When LiTaO3 (space group R3c) (LiNbO3-type structure, in biaxial tension in (0001), equal strains in the plane, free along its normal) is calculated with DFT (r2SCAN), the biaxial modulus (at small strain) is 252 GPa.